Ru(0001) on LaAlO3(10−10) (rhombohedral perovskite structure) by r²SCAN+rVV10 (remark: this method failed a lab check: a work of adhesion's change between two substrates) → work of separation 1.15 J/m2, work of adhesion (capped at twice the metal surface energy) 1.15 J/m2, θc 130 °
monolayer MoS2 stacked on monolayer PtTe2 by r²SCAN+rVV10 with HSE06 band edges (remark: this method failed a lab check: barrier for holes) → valence-band offset (PtTe2 minus MoS2) 1.61 eV
SnO2(110) (P42/mnm)/Cs2P3(111) (Fmmm), fit 3 by r²SCAN+rVV10 → work of separation 0.717 J/m2, shortest distance across the interface 2.84 Å, interface dipole Δ 3.30 eV
Cu3Sn(100) (Pmmn)/PtCoO2(0001) (R-3m) by r²SCAN+rVV10 → work of separation 5.07 J/m2, shortest distance across the interface 2.60 Å, work function of Cu3Sn minus that of PtCoO2 -0.552 eV
Cd(0001)/Zr-terminated Zr2SnC(0001) (211 MAX type) interface by r²SCAN+rVV10 → work of separation 2.47 J/m2, work of adhesion (capped at twice the metal surface energy) 0.919 J/m2, θc 0 °, interfacial separation 2.53 Å
Cmcm BaPd(010) on P-4m2 InGaAs2(100) [zincblende (110)] by r²SCAN+rVV10 with HSE06 band edges (remark: this method failed a lab check: a barrier's change between two metals on one substrate) → n-type Schottky barrier -0.0588 eV, p-type Schottky barrier 0.618 eV
MgF2(110) (P42/mnm)/SiO2(10-10) (P3221), fit 2 by r²SCAN+rVV10 → shortest distance across the interface 1.66 Å
Cu2WS4(001) (I-42m) deposited on Ge(100) (Fd-3m) by r²SCAN+rVV10 with HSE06 band edges → valence-band offset (Cu2WS4 minus Ge) -1.23 eV, conduction-band offset (Cu2WS4 minus Ge) 0.396 eV
P4/mmm TiAlN2(001) [rock salt (100)] on F-43m CdS(100) by r²SCAN+rVV10 → shortest distance across the interface 2.59 Å, interface dipole Δ -2.22 eV
Ag3PO4(100) (P-43n)/Sr3Ti2O7(001) (I4/mmm) by r²SCAN+rVV10 → work of separation 1.01 J/m2, shortest distance across the interface 2.06 Å, interface dipole Δ 1.52 eV
Al0.125Ga0.875As0.8125P0.1875–GaAsP (62.5% P) heterointerface on a (001) GaAs0.625P0.375 substrate by HSE06 with spin–orbit coupling → conduction-band offset (GaAs0.375P0.625 minus Al0.125Ga0.875As0.8125P0.1875) 0.0501 eV, valence-band offset (Al0.125Ga0.875As0.8125P0.1875 minus GaAs0.375P0.625) 0.134 eV, calculated bandgap of Al0.125Ga0.875As0.8125P0.1875 1.72 eV, calculated bandgap of GaAs0.375P0.625 1.91 eV
Fm-3m LaS(100) on Fm-3m Au(100) by r²SCAN+rVV10 → work of separation 2.18 J/m2, shortest distance across the interface 3.23 Å, work function of LaS minus that of Au -3.11 eV
P4/nmm Ta2Se(001) on Im-3m W(110) by r²SCAN+rVV10 → work of separation 1.49 J/m2, shortest distance across the interface 2.49 Å, work function of Ta2Se minus that of W -1.11 eV
CaSO4(100) (Cmcm) deposited on Ag3PS4(100) (Pmn21) by r²SCAN+rVV10 with HSE06 band edges → valence-band offset (CaSO4 minus Ag3PS4) -2.85 eV, conduction-band offset (CaSO4 minus Ag3PS4) 3.07 eV
orthorhombic Mg2ZnSe2S (Cmc21) by derived from HSE06 and from an estimate of the branch point (r²SCAN) → shifted branch-point energy relative to the conduction band minimum -1.390 eV
P63/mmc Zn(0001) on P42/mnm TaO2(100) by r²SCAN+rVV10 → work of separation 0.391 J/m2, shortest distance across the interface 1.96 Å, work function of Zn minus that of TaO2 -0.0827 eV